Simulation summary

- Ga<sub>0.5625</sub>Al<sub>0.4375</sub>N/Ga<sub>0.875</sub>In<sub>0.125</sub>N heterostructure (substrate: GaN(0001)): HSE06 + SOC CBM of Ga0.875In0.125N relative to Ga0.5625Al0.4375N -0.846 eV, calculated bandgap of Ga0.5625Al0.4375N 4.00 eV, calculated bandgap of Ga0.875In0.125N 2.75 eV